DFT results

monoclinic Ca2PtRhSi2 (P2_1/m, #11) (under biaxial strain of +0.75% in the (001) plane) was studied in r2SCAN, where its theoretical band gap equals 0.00 eV.